Simulation summary

MVS run on In3GaTeSe3 in Pm, sheet, 1 layer finished: calculated band gap = 2.6 eV
HSE06 run on (001) Mo2WNbC2 surface in P21, slab thickness = 12.1 Å finished: calculated band gap = 0.0 eV
r2SCAN+SOC run on cesium hexafluoroiodate(V) in R-3, (11-20) face, slab thickness = 12.2 Å finished: calculated band gap = 4.0 eV
BEEF-vdW run on Sc10FeRu in P-1 finished: calculated band gap = 0.0 eV
LDA run on Zn3CuIr2 in P2/m finished: calculated band gap = 0.0 eV
r2SCAN+rVV10 run on (10-11) Ga4Mn3 surface in R-3m, slab thickness = 7.1 Å finished: calculated band gap = 0.0 eV
mBEEF run on PtIrCa2N2 in Pmmm finished: calculated band gap = 0.0 eV
HSE06 run on hafnium disilicide in P6222 finished: calculated band gap = 0.0 eV [observed: HfSi2 (Cmcm): band gap = 0 eV (metallic, no gap)]
r2SCAN run on (11-20) Cu2NiPd surface in R-3m, slab thickness = 7.8 Å finished: calculated band gap = 0.0 eV
r2SCAN run on AlAuMg2 in Fmmm finished: calculated band gap = 0.0 eV
HSE06 run on (11-20) RhLa2As2 surface in P63/mmc, slab thickness = 8.5 Å finished: calculated band gap = 0.0 eV
MGGAC run on MgHfZrPd in P4mm, (110) surface, 9.2 Å film finished: calculated band gap = 0.0 eV
HSE06 run on AuNb in Cmme finished: calculated band gap = 0.0 eV
HSE06+D3(BJ) run on Zr2SeS3 in Pm finished: calculated band gap = 1.4 eV
r2SCAN run on GeSbTe3 in P21/m finished: calculated band gap = 0.0 eV
r2SCAN run on (100) Ti5As2S surface in Pbam, slab thickness = 10.2 Å finished: calculated band gap = 0.0 eV
HSE06 run on InAlCuSc in Pmmm finished: calculated band gap = 0.0 eV
HSE06 run on (10-10) C14 Laves phase Ag2K surface, slab thickness = 5.0 Å finished: calculated band gap = 0.0 eV
HSE06 run on YNiAl3 in Pnma, (001) surface, 10.6 Å film finished: calculated band gap = 0.0 eV
HSE03 run on (010) Cu3Ni2Pt surface in Cm, slab thickness = 3.9 Å finished: calculated band gap = 0.0 eV
LDA run on RuCaSrBaO6 in F-43m (remark: not the ground state) finished: calculated band gap = 0.0 eV
PBEsol run on r-Al2Ti finished: calculated band gap = 0.0 eV
HSE06 run on CoFe3Ta2, film with its surfaces parallel to the (10-10) planes, thickness: approx. 12 Å, indexing: ordered cell finished: calculated band gap = 0.0 eV
rVV10 run on ScTeI in P3m1, nanosheet, 1L finished: calculated band gap = 1.4 eV